Computed values

trigonal barium disilicide (P-3m1, no. 164) by RPBE -> DOS within ~0.2 eV of E_F 0.318 states/eV per atom, average band velocity magnitude at E_F 5.539 10⁵ m/s